First-principles data

r²SCAN+rVV10 predicts that GaAs(110) slab, initially bare, with Cl surface coverage of 11.8 atoms per square nanometre (1.35 nm² slab cell) (remark: a rebuilt layer, which a real surface needn't reach; from a provisional projection) has a mean ICOHP of the intact back bonds to As before the modification (lifted surface Ga bonded to 2 Cl of the added atoms) of -5.55 eV and a mean ICOHP of the intact back bonds to As after the modification (lifted surface Ga bonded to 2 Cl of the added atoms) of -5.35 eV.